Relaxed structures from a DFT study of Fe on Y's site in YAl3N4 (Cm)

They can include metastable forms and reference structures, such as a clean host or a free molecule. Learned potentials proposed many of the starting structures, and made any amorphous part.

A periodic cell (Al27FeN36Y8, charge -2, atomic moments summing to 3 μB), relaxed in r2SCAN with forces of up to 0.39 eV/Å left:
72
Lattice="0 -9.8123 0 9.1326 0 5.0285 -8.6343 -4.9061 5.0669" pbc="T T T"
N 0.135 -8.373 1.245
N 0.14 -4.903 1.266
N 0.216 -1.525 1.383
Al 1.797 -8.267 2.029
Al 1.827 -4.895 2.044
Al 1.884 -1.579 2.078
Al -1.29 -8.246 2.391
Al -1.305 -4.908 2.412
Al -1.298 -1.596 2.412
N -1.2 -6.567 3.386
N 4.7 -4.913 3.427
N -1.184 -3.265 3.412
N 4.804 -1.622 3.441
N -1.207 -9.824 3.478
N 4.73 -8.16 3.451
N 1.285 -8.188 3.936
N 1.284 -4.908 3.929
N -4.646 -9.801 3.967
N -4.662 -6.519 3.984
N -4.646 -3.271 3.985
N 1.347 -1.634 3.986
Al 0.394 -6.551 4.44
Al 6.332 -4.912 4.443
Al -5.529 -11.445 4.48
Al 0.419 -9.826 4.474
Al -5.534 -8.165 4.492
Al 6.361 -8.156 4.458
Al -5.625 -4.89 4.533
Al 0.421 -3.256 4.457
Al 6.495 -1.583 4.46
Y -2.72 -9.814 5.048
Y 3.206 -8.165 5.043
Y -2.696 -6.521 5.019
Y 3.201 -4.894 5.047
Y -2.689 -3.258 5.027
Y 3.298 -1.635 5.042
Fe 8.832 -0.317 4.99
Y -8.601 -11.573 5.068
N -2.57 -11.45 6.405
N 3.355 -9.802 6.381
N -2.566 -8.16 6.365
N 3.315 -6.523 6.416
N -2.527 -4.889 6.376
N 3.345 -3.276 6.41
N -5.839 -11.459 6.509
N 0.104 -9.809 6.505
N -5.796 -8.163 6.537
N 6.008 -8.168 6.508
N 0.098 -6.538 6.48
N 6.016 -4.903 6.507
N 0.117 -3.25 6.488
N 6.011 -1.629 6.535
N -5.725 -4.903 6.573
Al -0.856 -11.445 7.144
Al 5.059 -9.802 7.128
Al -0.861 -8.174 7.122
Al 5.033 -6.531 7.139
Al -0.816 -4.877 7.15
Al 5.054 -3.271 7.144
Al -4.067 -11.457 7.504
Al 1.872 -9.807 7.503
Al -4.011 -8.159 7.524
Al -3.985 -4.895 7.526
Al 1.857 -3.289 7.543
Al 1.82 -6.492 7.582
N 2.01 -11.436 8.467
N 2.002 -8.185 8.483
N 1.903 -4.872 8.557
N -1.402 -14.617 8.955
N -1.41 -11.43 9.011
N -1.448 -8.228 8.958
Y 0.472 -8.026 10.068

A periodic cell (Al27FeN36Y8, charge -2, atomic moments summing to 3 μB), relaxed in r2SCAN with forces of up to 0.35 eV/Å left:
72
Lattice="0 -9.8123 0 9.1326 0 5.0285 -8.6343 -4.9061 5.0669" pbc="T T T"
N 0.133 -4.906 1.268
N 0.138 -1.446 1.255
N 0.104 -8.29 1.389
Al 1.814 -4.913 2.049
Al 1.797 -1.553 2.045
Al 1.807 -8.236 2.053
Al -1.353 -8.22 2.444
Al -1.317 -4.908 2.408
Al -1.3 -1.564 2.39
N 4.77 -8.186 3.438
N -1.219 -6.542 3.426
N 4.71 -4.909 3.431
N -1.2 -3.248 3.383
N -1.242 -9.817 3.498
N 4.738 -1.639 3.455
N 1.279 -4.906 3.935
N 1.285 -1.628 3.947
N -4.641 -9.809 3.963
N 1.295 -8.181 3.97
N -4.645 -6.533 3.98
N -4.64 -3.282 3.985
Al 0.392 -3.262 4.449
Al -5.535 -11.457 4.473
Al 0.392 -9.811 4.476
Al -5.531 -8.173 4.478
Al 6.416 -8.224 4.462
Al 0.395 -6.551 4.455
Al -5.61 -4.897 4.517
Al 6.349 -4.911 4.458
Al 6.381 -1.607 4.475
Y 3.244 -8.188 5.014
Y 3.202 -4.901 5.048
Y -2.676 -3.285 5.03
Y 3.215 -1.649 5.05
Y -2.736 -9.82 5.075
Y -8.613 -8.06 5.07
Y -2.704 -6.533 5.052
N -2.566 -11.471 6.392
N 3.352 -9.807 6.363
N -2.575 -8.169 6.403
N 3.351 -6.551 6.373
N -2.53 -4.908 6.404
N 3.324 -3.289 6.418
N -5.828 -11.461 6.522
N 0.091 -9.812 6.508
N -5.843 -8.164 6.519
N 6.007 -8.182 6.517
N 0.097 -6.562 6.489
N 6.013 -4.907 6.497
N 0.095 -3.271 6.487
N 6.011 -1.633 6.509
N -5.749 -4.904 6.574
Al -0.857 -11.458 7.146
Al 5.051 -9.816 7.121
Al -0.866 -8.179 7.15
Al 5.049 -6.539 7.133
Al 5.045 -3.275 7.136
Al -0.824 -4.911 7.203
Al -4.037 -11.466 7.515
Al 1.868 -9.804 7.488
Al -4.053 -8.165 7.518
Al 1.852 -6.573 7.484
Al -4.009 -4.913 7.525
Al 1.825 -3.3 7.578
N 2.026 -11.413 8.438
N 2.005 -8.191 8.466
N 1.946 -4.988 8.467
N -1.42 -11.442 9.007
N -1.418 -8.181 9.016
N -1.344 -4.93 9.04
Fe 0.69 -14.467 9.961
Y 0.542 -11.598 10.067

A periodic cell (Al27FeN36Y8, charge -3, net moment 4 μB), relaxed in HSE06:
72
Lattice="0 -9.8123 0 9.1326 0 5.0285 -8.6343 -4.9061 5.0669" pbc="T T T"
N 0.126 -4.92 1.265
N 0.129 -1.456 1.263
N 0.091 -8.282 1.401
Al 1.811 -4.901 2.048
Al 1.792 -1.566 2.046
Al 1.802 -8.232 2.058
Al -1.374 -8.221 2.448
Al -1.313 -4.919 2.417
Al -1.3 -1.563 2.4
Al 4.503 -3.259 2.571
N 4.78 -8.187 3.44
N -1.249 -6.554 3.446
N 4.768 -4.997 3.43
N -1.183 -3.253 3.381
N -1.272 -9.81 3.514
N 4.797 -1.557 3.461
N 1.254 -11.4 3.942
N 1.244 -4.943 3.925
N -4.639 -9.814 3.959
N 1.298 -8.181 3.98
N -4.639 -6.532 3.975
N -4.633 -3.281 3.993
Al -5.546 -8.172 4.449
Al 0.422 -3.261 4.429
Al -5.538 -11.458 4.47
Al 0.373 -9.795 4.483
Al 6.422 -8.221 4.458
Al 0.378 -6.564 4.463
Al -5.606 -4.898 4.516
Al 6.365 -4.928 4.465
Al 6.404 -1.581 4.485
Fe -8.41 -14.47 4.959
Y -8.576 -11.599 5.041
Y 3.259 -8.172 5.019
Y 3.203 -4.854 4.961
Y -2.663 -3.286 5.006
Y 3.218 -1.703 4.974
Y -2.754 -9.803 5.109
Y -8.582 -8.063 5.078
Y -2.722 -6.552 5.087
N 3.351 -9.821 6.341
N -2.552 -11.488 6.373
N -5.89 -8.161 6.448
N 3.343 -6.527 6.357
N -2.519 -4.891 6.382
N 3.33 -3.291 6.439
N -5.83 -11.458 6.521
N 0.07 -9.807 6.513
N -2.628 -8.17 6.464
N 5.997 -8.181 6.507
N 0.077 -6.565 6.495
N 6.026 -4.91 6.509
N 0.112 -3.27 6.481
N 6.022 -1.63 6.521
N -5.751 -4.906 6.581
Al -0.846 -11.468 7.138
Al 5.038 -9.825 7.113
Al 5.034 -6.527 7.124
Al 5.039 -3.276 7.129
Al -0.896 -8.176 7.171
Al -0.816 -4.901 7.198
Al -4.016 -11.494 7.512
Al 1.877 -9.809 7.464
Al 1.855 -6.563 7.469
Al -3.988 -4.891 7.522
Al 1.85 -3.304 7.579
N 2.022 -11.401 8.441
N 1.99 -8.191 8.435
N 1.948 -4.996 8.478
N -1.383 -11.454 9.005
N -1.402 -8.18 9.045
N -1.319 -4.908 9.037

A periodic cell (Al27FeN36Y8, charge -2, net moment 3 μB), relaxed in HSE06 with forces of up to 0.14 eV/Å left:
72
Lattice="0 -9.8123 0 9.1326 0 5.0285 -8.6343 -4.9061 5.0669" pbc="T T T"
N 0.139 -4.903 1.267
N 0.135 -1.457 1.258
N 0.213 -8.279 1.368
Al 1.827 -4.911 2.046
Al 1.799 -1.545 2.034
Al 1.876 -8.226 2.077
Al -1.286 -8.217 2.416
Al -1.303 -4.904 2.412
Al -1.29 -1.573 2.398
N 4.791 -8.191 3.442
N -1.189 -6.547 3.418
N 4.696 -4.902 3.433
N -1.203 -3.25 3.396
N -1.212 -9.803 3.482
N 4.717 -1.657 3.453
N 1.289 -4.901 3.933
N 1.292 -1.621 3.943
N -4.638 -9.814 3.966
N 1.345 -8.177 3.987
N -4.641 -6.534 3.984
N -4.652 -3.287 3.988
Al 6.482 -8.222 4.447
Al 6.335 -4.895 4.444
Al 0.397 -3.258 4.441
Al -5.531 -11.454 4.491
Al 0.415 -9.799 4.477
Al -5.53 -8.174 4.477
Al 0.42 -6.552 4.458
Al -5.622 -4.917 4.532
Al 6.353 -1.651 4.46
Fe 8.868 -9.542 4.959
Y 3.29 -8.174 5.042
Y -2.69 -6.554 5.03
Y 3.201 -4.906 5.049
Y -2.693 -3.285 5.025
Y 3.209 -1.651 5.049
Y -2.718 -9.817 5.052
Y -8.606 -8.055 5.071
N -2.567 -11.464 6.367
N 3.356 -9.818 6.375
N -2.575 -8.177 6.397
N 3.349 -6.535 6.397
N -2.535 -4.924 6.368
N 3.317 -3.286 6.412
N -5.798 -11.453 6.534
N 0.103 -9.812 6.507
N -5.839 -8.163 6.505
N 6.024 -8.18 6.527
N 0.11 -6.558 6.488
N 6.014 -4.903 6.505
N 0.093 -3.274 6.479
N 6.008 -1.641 6.509
N -5.729 -4.906 6.572
Al -0.86 -11.45 7.127
Al 5.063 -9.817 7.125
Al -0.861 -8.179 7.145
Al 5.059 -6.538 7.139
Al 5.035 -3.276 7.142
Al -0.826 -4.931 7.154
Al -4.012 -11.465 7.525
Al 1.877 -9.817 7.506
Al -4.066 -8.172 7.506
Al 1.863 -6.525 7.537
Al -3.989 -4.92 7.524
Al 1.821 -3.321 7.579
N 2.005 -11.44 8.482
N 2.004 -8.188 8.47
N 1.905 -4.942 8.554
N -1.445 -11.392 8.965
N -1.412 -8.187 9.013
N -1.414 -5.001 8.959
Y 0.481 -11.582 10.065

A periodic cell (Al27FeN36Y8, charge +2, net moment 1 μB), relaxed in HSE06 with forces of up to 0.21 eV/Å left:
72
Lattice="0 -9.8123 0 9.1326 0 5.0285 -8.6343 -4.9061 5.0669" pbc="T T T"
N 0.114 -8.509 1.135
N 0.114 -1.301 1.136
N 0.143 -4.905 1.268
Al 1.908 -8.245 2.045
Al 1.908 -1.564 2.045
Al 1.84 -4.904 2.061
Al -1.399 -11.379 2.404
Al -1.399 -8.244 2.403
Al -1.343 -4.906 2.381
N -1.19 -6.585 3.337
N -1.189 -3.225 3.338
N -1.223 -9.811 3.421
N 4.706 -4.907 3.424
N 4.786 -8.196 3.484
N 4.783 -1.618 3.484
N 1.299 -8.19 3.864
N 1.288 -4.904 3.922
N 1.297 -1.619 3.864
N -4.643 -9.81 3.968
N -4.654 -6.507 4.01
N -4.656 -3.3 4.009
Al 0.398 -9.81 4.434
Al 0.418 -6.551 4.395
Al 0.418 -3.258 4.395
Al -5.529 -11.448 4.483
Al -5.528 -8.173 4.483
Al 6.377 -8.13 4.521
Al 6.329 -4.904 4.454
Al 6.376 -1.679 4.521
Al -5.541 -4.904 4.596
Fe 9.119 -9.813 5.029
Y 3.216 -8.151 5.045
Y -2.661 -6.518 5.039
Y 3.202 -4.905 5.049
Y -2.664 -3.296 5.039
Y 3.213 -1.663 5.044
Y -8.609 -11.523 5.071
Y -2.71 -9.814 5.054
Y -8.609 -8.099 5.071
N -2.572 -11.474 6.374
N 3.322 -9.813 6.352
N -2.573 -8.153 6.375
N 3.294 -6.511 6.445
N 3.295 -3.301 6.447
N -5.861 -11.479 6.514
N 0.091 -9.811 6.472
N 5.993 -8.17 6.5
N -5.862 -8.142 6.514
N 0.122 -6.552 6.49
N -2.474 -4.907 6.461
N 5.996 -4.904 6.495
N 0.123 -3.26 6.491
N 5.994 -1.639 6.499
N -5.722 -4.904 6.573
Al -0.863 -11.443 7.128
Al 5.015 -9.811 7.125
Al -0.863 -8.181 7.128
Al -0.748 -4.905 7.133
Al 5.025 -6.513 7.157
Al 5.025 -3.296 7.157
Al 1.81 -13.038 7.529
Al -4.021 -11.467 7.521
Al 1.851 -9.813 7.48
Al -4.022 -8.159 7.522
Al 1.809 -6.587 7.528
Al -3.975 -4.907 7.548
N 1.975 -11.424 8.494
N 1.974 -8.201 8.493
N 1.747 -4.907 8.758
N -1.388 -11.43 9.015
N -1.388 -8.19 9.015
N -1.118 -4.903 9.174

A periodic cell (Al27FeN36Y8, charge +3, net moment 2 μB), relaxed in DD-RSH-CAM with forces of up to 0.20 eV/Å left:
72
Lattice="0 -9.8123 0 9.1326 0 5.0285 -8.6343 -4.9061 5.0669" pbc="T T T"
N 0.101 -8.465 1.21
N 0.108 -1.339 1.224
N 0.135 -4.91 1.256
Al 1.837 -4.91 2.043
Al 1.885 -8.252 2.057
Al 1.891 -1.567 2.056
Al -1.387 -11.367 2.438
Al -1.397 -8.233 2.429
Al -1.337 -4.915 2.385
N -1.199 -6.567 3.371
N 4.697 -4.92 3.426
N -1.215 -3.239 3.361
N -1.244 -9.801 3.46
N 4.723 -8.183 3.465
N 4.692 -1.652 3.488
N 1.296 -8.192 3.882
N 1.321 -4.902 3.918
N 1.293 -1.622 3.889
N -4.651 -9.813 3.957
N -4.627 -6.52 3.995
N -4.571 -3.299 4.034
Al 0.387 -9.802 4.442
Al 0.427 -6.552 4.393
Al 6.346 -4.912 4.44
Al 0.412 -3.262 4.369
Al -5.49 -11.465 4.477
Al -5.526 -8.172 4.474
Al 6.328 -8.131 4.482
Al -5.535 -4.908 4.541
Al 6.317 -1.686 4.48
Y 3.197 -8.11 5.049
Y 3.229 -4.829 5.038
Y -8.571 -11.526 5.063
Y 3.175 -11.429 5.063
Y -2.736 -9.821 5.064
Y -8.609 -8.091 5.068
Y -2.664 -6.521 5.069
Y -2.62 -3.32 5.12
N 3.33 -9.788 6.347
N -2.571 -11.479 6.391
N -2.578 -8.154 6.38
N 3.327 -6.439 6.399
N -5.875 -11.483 6.492
N 0.097 -9.817 6.49
N 5.999 -8.166 6.486
N -5.873 -8.15 6.509
N 0.141 -6.564 6.47
N 6.006 -4.891 6.487
N 0.131 -3.282 6.475
N 6.004 -1.629 6.497
N -5.735 -4.911 6.554
N -2.464 -4.94 6.592
N 3.349 -3.257 6.556
Al -0.856 -11.434 7.134
Al 5.026 -9.794 7.119
Al -0.856 -8.184 7.127
Al 5.045 -6.508 7.142
Al -0.674 -4.938 7.109
Al 5.167 -3.281 7.216
Al -4.053 -11.47 7.512
Al 1.861 -9.799 7.477
Al -4.055 -8.172 7.503
Al 1.857 -6.561 7.51
Al -4.054 -4.914 7.584
Al 1.766 -3.309 7.561
N 2.024 -11.475 8.436
N 1.981 -8.187 8.483
N 1.838 -4.918 8.632
N -1.37 -11.447 9.015
N -1.398 -8.18 9.005
N -1.316 -4.917 9.024
Fe 0.447 -4.912 10.003

A periodic cell (Al27FeN36Y8, charge +1, net moment 4 μB), relaxed in DD-RSH-CAM with forces of up to 0.14 eV/Å left:
72
Lattice="0 -9.8123 0 9.1326 0 5.0285 -8.6343 -4.9061 5.0669" pbc="T T T"
Y 0.026 -6.635 0.022
Y 0.027 -3.176 0.022
N 0.133 -8.469 1.249
N 0.133 -1.343 1.248
N 0.142 -4.907 1.255
Al 1.89 -8.254 2.075
Al 1.833 -4.905 2.061
Al 1.889 -1.556 2.075
Al -1.374 -11.371 2.43
Al -1.375 -8.249 2.43
Al -1.329 -4.904 2.388
N -1.176 -6.575 3.346
N -1.175 -3.232 3.346
N 4.725 -4.906 3.42
N -1.24 -9.81 3.479
N 4.753 -8.192 3.464
N 4.753 -1.619 3.463
N 1.305 -8.193 3.914
N 1.291 -4.905 3.925
N 1.305 -1.617 3.915
N -4.652 -9.811 3.979
N -4.639 -6.525 3.988
N -4.64 -3.284 3.987
Al 0.42 -6.552 4.416
Al 0.42 -3.259 4.416
Al -5.534 -11.455 4.476
Al 0.394 -9.812 4.468
Al -5.533 -8.167 4.476
Al 6.365 -8.18 4.476
Al -5.556 -4.905 4.532
Al 6.346 -4.904 4.452
Al 6.365 -1.63 4.476
Y -2.667 -6.537 5.023
Y 3.217 -4.906 5.03
Y -2.668 -3.277 5.022
Y -2.733 -9.813 5.083
Y 3.221 -8.164 5.054
Y 3.222 -1.651 5.054
N -2.569 -11.477 6.389
N 3.33 -9.813 6.38
N -2.569 -8.149 6.389
N 3.321 -6.518 6.411
N -2.523 -4.906 6.392
N 3.321 -3.295 6.412
N -5.868 -11.478 6.521
N 0.095 -9.812 6.503
N 6.009 -8.182 6.504
N -5.868 -8.144 6.521
N 0.11 -6.542 6.491
N 6.011 -4.904 6.5
N 0.11 -3.269 6.492
N 6.01 -1.626 6.503
N -5.739 -4.905 6.561
Al -0.858 -11.452 7.137
Al 5.026 -9.81 7.136
Al -0.857 -8.171 7.137
Al 5.037 -6.527 7.138
Al -0.819 -4.905 7.138
Al 5.037 -3.283 7.138
Al -4.023 -11.47 7.524
Al 1.859 -9.812 7.505
Al -4.024 -8.153 7.525
Al 1.842 -6.536 7.518
Al -3.99 -4.905 7.517
Al 1.841 -3.275 7.52
N 1.968 -11.447 8.498
N 1.969 -8.177 8.497
N 1.864 -4.907 8.625
N -1.384 -11.445 9.022
N -1.383 -8.174 9.023
N -1.274 -4.904 9.067
Fe 0.459 -4.907 9.996

A periodic cell (Al27FeN36Y8, net moment 5 μB), relaxed in DD-RSH-CAM with forces of up to 0.21 eV/Å left:
72
Lattice="0 -9.8123 0 9.1326 0 5.0285 -8.6343 -4.9061 5.0669" pbc="T T T"
N 0.13 -8.335 1.225
N 0.13 -1.475 1.224
N 0.145 -4.907 1.297
Al 1.832 -8.226 2.043
Al 1.832 -1.584 2.043
Al 1.84 -4.905 2.067
Al -1.323 -8.22 2.408
Al -1.325 -4.906 2.419
Al -1.322 -1.592 2.407
N -1.215 -9.812 3.443
N -1.197 -6.562 3.395
N 4.712 -4.907 3.423
N -1.196 -3.25 3.394
N 4.754 -8.188 3.459
N 4.754 -1.625 3.458
N 1.292 -8.182 3.917
N 1.293 -4.904 3.94
N 1.293 -1.626 3.918
N -4.636 -9.81 3.965
N -4.643 -6.522 3.988
N -4.642 -3.284 3.987
Al 0.406 -6.545 4.435
Al 6.33 -4.904 4.447
Al 0.407 -3.264 4.435
Al -5.525 -11.449 4.476
Al 0.397 -9.811 4.453
Al -5.525 -8.172 4.477
Al 6.37 -8.183 4.479
Al -5.567 -4.904 4.538
Al 6.37 -1.626 4.479
Y -2.708 -9.813 5.048
Fe 9.108 -9.811 5.018
Y 3.217 -8.158 5.038
Y -2.684 -6.529 5.041
Y 3.215 -4.906 5.039
Y -2.683 -3.284 5.04
Y 3.218 -1.654 5.038
Y -8.616 -11.503 5.057
Y -8.616 -8.121 5.058
N -2.569 -11.461 6.38
N 3.346 -9.812 6.357
N -2.569 -8.165 6.38
N 3.324 -6.521 6.41
N -2.528 -4.906 6.419
N 3.324 -3.291 6.41
N -5.839 -11.463 6.521
N 0.098 -9.811 6.501
N -5.84 -8.159 6.521
N 6.013 -8.174 6.504
N 0.11 -6.542 6.507
N 6.013 -4.905 6.501
N 0.109 -3.268 6.508
N 6.013 -1.635 6.503
N -5.768 -4.905 6.561
Al -0.863 -11.45 7.134
Al 5.046 -9.81 7.12
Al -0.863 -8.173 7.134
Al 5.042 -6.531 7.138
Al 5.042 -3.278 7.138
Al -0.82 -4.905 7.17
Al -4.029 -11.465 7.514
Al 1.879 -9.813 7.488
Al -4.029 -8.161 7.514
Al 1.85 -6.533 7.535
Al -4.018 -4.907 7.521
Al 1.85 -3.28 7.536
N 1.999 -11.439 8.48
N 1.998 -8.187 8.48
N 1.87 -4.907 8.629
N -1.409 -11.439 9.008
N -1.409 -8.18 9.008
N -1.277 -4.904 9.087

A periodic cell (Al27FeN36Y8, charge -1, net moment 4 μB), relaxed in DD-RSH-CAM:
72
Lattice="0 -9.8123 0 9.1326 0 5.0285 -8.6343 -4.9061 5.0669" pbc="T T T"
N 0.142 -8.293 1.292
N 0.142 -4.907 1.284
N 0.143 -1.518 1.291
Al 1.82 -8.23 2.055
Al 1.834 -4.906 2.059
Al 1.821 -1.581 2.054
Al -1.305 -8.218 2.416
Al -1.313 -4.905 2.424
Al -1.305 -1.591 2.416
N 4.74 -8.179 3.448
N -1.203 -6.551 3.413
N 4.717 -4.906 3.428
N -1.201 -3.257 3.412
N 4.741 -1.631 3.446
N -1.22 -9.811 3.472
N 1.292 -4.905 3.941
N -4.636 -9.811 3.966
N 1.299 -8.181 3.951
N -4.642 -6.53 3.979
N -4.641 -3.278 3.979
N 1.299 -1.629 3.951
Al 0.4 -6.547 4.449
Al 6.343 -4.905 4.445
Al 0.402 -3.264 4.448
Al -5.529 -11.451 4.475
Al 0.401 -9.812 4.466
Al -5.528 -8.172 4.475
Al 6.372 -8.203 4.459
Al -5.592 -4.905 4.511
Al 6.372 -1.606 4.459
Y 3.226 -8.171 5.038
Y -2.696 -6.532 5.037
Y 3.214 -4.905 5.035
Y -2.695 -3.283 5.037
Y 3.227 -1.642 5.038
Y -8.615 -11.528 5.063
Y -2.717 -9.812 5.056
Y -8.616 -8.097 5.063
N -2.568 -11.46 6.383
N 3.35 -9.812 6.368
N -2.568 -8.167 6.383
N 3.34 -6.529 6.389
N -2.543 -4.907 6.392
N 3.34 -3.283 6.39
N -5.829 -11.458 6.523
N 0.098 -9.812 6.512
N -5.829 -8.166 6.523
N 6.016 -8.177 6.508
N 0.103 -6.544 6.504
N 6.019 -4.905 6.5
N 0.103 -3.267 6.504
N 6.015 -1.631 6.507
N -5.765 -4.906 6.557
Al -0.863 -11.451 7.138
Al 5.054 -9.809 7.122
Al -0.863 -8.172 7.138
Al 5.049 -6.537 7.132
Al 5.049 -3.273 7.132
Al -0.839 -4.905 7.174
Al -4.033 -11.46 7.512
Al 1.88 -9.812 7.499
Al -4.034 -8.164 7.512
Al 1.864 -6.517 7.526
Al -4.017 -4.905 7.515
Al 1.863 -3.294 7.527
N 2.003 -11.445 8.474
N 2.003 -8.178 8.475
N 1.913 -4.906 8.544
N -1.413 -11.447 9.008
N -1.413 -8.174 9.008
N -1.356 -4.904 9.025
Fe 0.463 -4.906 10.067

A periodic cell (Al27FeN36Y8, charge -2, net moment 3 μB), relaxed in DD-RSH-CAM with forces of up to 0.11 eV/Å left:
72
Lattice="0 -9.8123 0 9.1326 0 5.0285 -8.6343 -4.9061 5.0669" pbc="T T T"
N 0.136 -4.897 1.275
N 0.127 -1.462 1.25
N 0.204 -8.263 1.368
Al 1.823 -4.91 2.05
Al 1.794 -1.548 2.033
Al 1.867 -8.218 2.078
Al -1.284 -8.209 2.426
Al -1.306 -4.901 2.417
Al -1.292 -1.574 2.4
N 4.792 -8.191 3.436
N -1.187 -6.544 3.424
N 4.691 -4.899 3.433
N -1.202 -3.246 3.395
N -1.209 -9.801 3.481
N 4.705 -1.656 3.455
N 1.292 -4.902 3.936
N 1.29 -1.62 3.938
N -4.633 -9.813 3.967
N 1.342 -8.176 3.988
N -4.634 -6.539 3.982
N -4.644 -3.284 3.994
Al 6.477 -8.219 4.422
Al 6.327 -4.889 4.44
Al 0.396 -3.26 4.436
Al -5.527 -11.452 4.49
Al 0.414 -9.799 4.474
Al -5.528 -8.175 4.476
Al 0.419 -6.551 4.458
Al -5.604 -4.919 4.523
Al 6.341 -1.657 4.454
Y -2.714 -9.814 5.05
Fe 8.94 -9.597 4.957
Y 3.289 -8.174 5.034
Y -2.689 -6.551 5.031
Y -2.684 -3.286 5.03
Y -8.61 -8.071 5.065
Y 3.203 -4.905 5.053
Y 3.2 -1.655 5.055
N -2.566 -11.459 6.367
N 3.357 -9.814 6.371
N -2.58 -8.176 6.396
N 3.352 -6.541 6.391
N -2.542 -4.925 6.373
N 3.31 -3.288 6.421
N -5.8 -11.451 6.537
N 0.103 -9.812 6.508
N -5.845 -8.162 6.506
N 6.033 -8.183 6.524
N 0.107 -6.557 6.495
N 6.008 -4.903 6.514
N 0.085 -3.276 6.469
N 6.003 -1.64 6.515
N -5.741 -4.904 6.57
Al -0.862 -11.45 7.131
Al 5.061 -9.814 7.124
Al -0.868 -8.18 7.143
Al 5.059 -6.544 7.136
Al 5.029 -3.275 7.147
Al -0.837 -4.931 7.16
Al -4.01 -11.46 7.523
Al 1.886 -9.813 7.506
Al -4.069 -8.17 7.505
Al 1.874 -6.533 7.534
Al -3.996 -4.922 7.521
Al 1.81 -3.318 7.587
N 2.015 -11.432 8.485
N 2.008 -8.188 8.474
N 1.931 -4.952 8.547
N -1.449 -11.38 8.969
N -1.416 -8.186 9.011
N -1.413 -5.011 8.974
Y 0.487 -11.563 10.055

A periodic cell (Al27FeN36Y8, charge -3, net moment 4 μB), relaxed in DD-RSH-CAM:
72
Lattice="0 -9.8123 0 9.1326 0 5.0285 -8.6343 -4.9061 5.0669" pbc="T T T"
N 0.128 -4.912 1.265
N 0.128 -1.465 1.253
N 0.129 -8.261 1.357
Al 1.812 -4.903 2.042
Al 1.793 -1.56 2.037
Al 1.812 -8.218 2.068
Al -1.332 -8.209 2.427
Al -1.311 -4.91 2.41
Al -1.302 -1.568 2.393
Al 4.508 -3.262 2.56
N 4.771 -8.185 3.436
N -1.227 -6.548 3.435
N 4.743 -4.985 3.436
N -1.185 -3.248 3.365
N -1.247 -9.8 3.489
N 4.759 -1.565 3.455
N 1.264 -11.402 3.93
N 1.257 -4.939 3.918
N -4.607 -9.807 3.964
N 1.305 -8.179 3.976
N -4.607 -6.547 3.979
N -4.627 -3.284 4.014
Al 6.413 -8.216 4.441
Al 0.415 -3.262 4.409
Al -5.508 -11.439 4.483
Al 0.387 -9.798 4.47
Al -5.528 -8.177 4.457
Al 0.392 -6.556 4.455
Al -5.564 -4.932 4.519
Al 6.341 -4.915 4.461
Al 6.368 -1.597 4.475
Y 3.261 -8.172 5.026
Y 3.19 -4.848 4.987
Y -2.647 -3.286 5.009
Y 3.201 -1.714 5
Y -2.721 -9.8 5.1
Y -8.583 -8.072 5.069
Y -2.693 -6.558 5.081
N 3.361 -9.821 6.346
N -2.562 -11.481 6.371
N 3.357 -6.531 6.366
N -2.538 -4.899 6.379
N 0.078 -3.273 6.446
N -5.821 -11.457 6.524
N 0.082 -9.813 6.515
N -5.887 -8.158 6.451
N -2.617 -8.174 6.464
N 6.019 -8.179 6.502
N 0.086 -6.558 6.505
N 6.017 -4.906 6.513
N 3.292 -3.295 6.476
N 6.011 -1.635 6.521
N -5.761 -4.896 6.564
Al -0.856 -11.477 7.135
Al 5.048 -9.82 7.112
Al 5.048 -6.534 7.125
Al 5.012 -3.276 7.144
Al -0.887 -8.179 7.172
Al -0.836 -4.892 7.186
Al -4.016 -11.484 7.516
Al 1.903 -9.811 7.483
Al 1.885 -6.556 7.496
Al -4 -4.891 7.52
Al 1.804 -13.125 7.636
N 2.009 -8.192 8.444
N 2.055 -11.384 8.484
N 1.981 -5.018 8.54
N -1.417 -11.435 9
N -1.41 -8.177 9.042
N -1.367 -4.928 9.023
Fe 0.56 -14.541 9.973
Y 0.527 -11.571 10.036

A periodic cell (Al27FeN36Y8, charge +2, net moment 1 μB), relaxed in DD-RSH-CAM with forces of up to 0.12 eV/Å left:
72
Lattice="0 -9.8123 0 9.1326 0 5.0285 -8.6343 -4.9061 5.0669" pbc="T T T"
Y 0.022 -6.607 0.013
N 0.127 -8.44 1.229
N 0.128 -1.368 1.227
N 0.143 -4.905 1.276
Al 1.896 -8.246 2.057
Al 1.841 -4.904 2.062
Al 1.895 -1.563 2.056
Al -1.389 -11.375 2.423
Al -1.39 -8.248 2.423
Al -1.341 -4.906 2.389
N -1.187 -6.578 3.349
N -1.188 -3.232 3.349
N 4.709 -4.907 3.43
N -1.243 -9.811 3.459
N 4.764 -8.191 3.472
N 4.76 -1.623 3.473
N 1.302 -8.191 3.891
N 1.294 -4.903 3.925
N 1.299 -1.617 3.888
N -4.652 -9.81 3.967
N -4.632 -6.519 4.006
N -4.633 -3.289 4.006
Al 0.389 -9.81 4.446
Al 0.422 -6.553 4.386
Al 0.42 -3.256 4.386
Al -5.529 -11.45 4.485
Al -5.529 -8.171 4.485
Al 6.346 -8.119 4.513
Al 6.333 -4.904 4.455
Al 6.344 -1.69 4.512
Al -5.51 -4.904 4.576
Y 3.216 -8.165 5.045
Y -2.654 -6.528 5.046
Y -2.656 -3.288 5.047
Y 3.212 -1.648 5.045
Y -2.733 -9.814 5.069
Y -8.611 -8.109 5.078
Y 3.207 -4.907 5.05
N -2.572 -11.473 6.385
N 3.321 -9.814 6.363
N -2.573 -8.154 6.386
N 3.313 -6.523 6.432
N 3.313 -3.291 6.434
N -5.862 -11.477 6.519
N 0.09 -9.811 6.495
N 5.999 -8.174 6.499
N -5.863 -8.144 6.518
N 0.122 -6.557 6.487
N -2.481 -4.908 6.462
N 5.997 -4.904 6.501
N 0.123 -3.253 6.488
N 6 -1.635 6.498
N -5.73 -4.904 6.556
Al -0.868 -11.438 7.134
Al 5.014 -9.811 7.127
Al -0.867 -8.185 7.134
Al -0.739 -4.905 7.085
Al 5.037 -6.518 7.157
Al 5.037 -3.291 7.157
Al 1.82 -13.018 7.498
Al -4.027 -11.463 7.521
Al 1.854 -9.813 7.494
Al -4.028 -8.164 7.521
Al 1.821 -6.606 7.496
Al -3.987 -4.907 7.543
N 1.975 -11.432 8.498
N 1.975 -8.193 8.497
N 1.881 -4.907 8.601
N -1.393 -11.434 9.021
N -1.393 -8.185 9.021
N -1.276 -4.903 9.055
Fe 0.491 -4.906 10.054
